First-principles data

Q: What does LDA give for InCu [Pm-3m] (remark: doubtful: it includes the strain energy of another functional's geometry)?
A: The total energy with respect to the P3m1 structure is -84.91 meV atom⁻¹.

Task: estimate the PBE result for 15R-ZnS [R3m] (remark: doubtful: it includes the strain energy of another functional's geometry).
Answer: total energy with respect to the P3m1 structure -0.61 meV atom⁻¹

Task: estimate the LDA result for B1 SiC (remark: doubtful: it includes the strain energy of another functional's geometry).
Answer: total energy with respect to the P3m1 structure -36.16 meV atom⁻¹

Task: estimate the SCAN result for ZnCoO$_{2}$ [R-3m] (initially C2/m) (remark: doubtful: it includes the strain energy of another functional's geometry).
Answer: total energy with respect to the P3m1 structure 75.76 meV atom⁻¹

Task: estimate the rSCAN result for NbZrN$_{2}$ [I4$_{1}$/amd] (remark: doubtful: it includes the strain energy of another functional's geometry).
Answer: total energy with respect to the P3m1 structure -412.4 meV atom⁻¹

Task: estimate the AM05 result for CdZnSe2 [P-4m2].
Answer: total energy with respect to the P3m1 structure -11.98 meV atom⁻¹

Task: estimate the PET-OMat-S (machine-learned potential) result for SnZnAs$_{2}$ [P-4m2].
Answer: total energy with respect to the P3m1 structure -36.68 meV atom⁻¹

Task: estimate the SevenNet-0 (machine-learned potential) result for rock salt GeC [Fm-3m].
Answer: total energy with respect to the P3m1 structure 795.7 meV atom⁻¹

Q: What does SCAN give for wurtzite Si$_{0.5}$Ge$_{0.5}$ [P6$_{3}$mc] (remark: doubtful: it includes the strain energy of another functional's geometry)?
A: The total energy with respect to the P3m1 structure is 7.07 meV atom⁻¹.

Task: estimate the GFN1-xTB (tight binding) result for ordered Sn$_{0.5}$Ge$_{0.5}$ [P6$_{3}$/mmc] (remark: doubtful: it relaxed to a cell whose proportions differ from the given one's by over 8%).
Answer: total energy with respect to the P3m1 structure -193.0 meV atom⁻¹

Task: estimate the PBE result for CuPt-ordered In$_{0.5}$Ga$_{0.5}$Sb.
Answer: total energy with respect to the P3m1 structure -11.78 meV atom⁻¹

Task: estimate the Stillinger-Weber (force field) result for Zn2SSe [P-4m2].
Answer: total energy with respect to the P3m1 structure -0.80 meV atom⁻¹

Q: What does SevenNet-0 (machine-learned potential) give for 2H-AlCuO$_{2}$ [P6$_{3}$/mmc]?
A: The total energy with respect to the P3m1 structure is -445.8 meV atom⁻¹.

Q: What does GFN1-xTB (tight binding) give for SnSi$_{2}$ [P6/mmm] (remark: doubtful: it relaxed to a cell whose proportions differ from the given one's by over 8%)?
A: The total energy with respect to the P3m1 structure is 54.02 meV atom⁻¹.

Q: What does MACE-MPA-0 (machine-learned potential) give for RuRe [R-3m]?
A: The total energy with respect to the P3m1 structure is 96.74 meV atom⁻¹.

Task: estimate the PBE result for ScYO$_{3}$ [Pnma].
Answer: total energy with respect to the P3m1 structure -89.16 meV atom⁻¹

Task: estimate the r²SCAN result for ordered In$_{0.5}$Al$_{0.5}$N [Pna2$_{1}$].
Answer: total energy with respect to the P3m1 structure -119.7 meV atom⁻¹

Q: What does PBE give for NaSbTe2 [R-3m] (remark: doubtful: it includes the strain energy of another functional's geometry)?
A: The total energy with respect to the P3m1 structure is -110.2 meV atom⁻¹.

Task: estimate the SCAN result for CuAu-I ordered In$_{0.5}$Ga$_{0.5}$As [P-4m2] (remark: doubtful: it includes the strain energy of another functional's geometry).
Answer: total energy with respect to the P3m1 structure -20.64 meV atom⁻¹

Task: estimate the SCAN result for Cd2SeTe [P-4m2].
Answer: total energy with respect to the P3m1 structure -5.98 meV atom⁻¹

Task: estimate the MACE-MPA-0 (machine-learned potential) result for LiSbS$_{2}$ [C2/c].
Answer: total energy with respect to the P3m1 structure -101.6 meV atom⁻¹

Q: What does PBE give for ordered Mg$_{0.75}$Zn$_{0.25}$O [R-3m]?
A: The total energy with respect to the P3m1 structure is -27.34 meV atom⁻¹.

Q: What does PBEsol give for Pb2STe [R-3m]?
A: The total energy with respect to the P3m1 structure is -56.76 meV atom⁻¹.

Task: estimate the SCAN result for TlSe-type InGaTe2 [I4/mcm] (remark: doubtful: it includes the strain energy of another functional's geometry).
Answer: total energy with respect to the P3m1 structure 80.42 meV atom⁻¹

Task: estimate the RPBE result for CoPd [Pm-3m] (remark: doubtful: it includes the strain energy of another functional's geometry).
Answer: total energy with respect to the P3m1 structure 109.4 meV atom⁻¹

Q: What does PET-OMat-S (machine-learned potential) give for NbTi [Cmmm]?
A: The total energy with respect to the P3m1 structure is -111.0 meV atom⁻¹.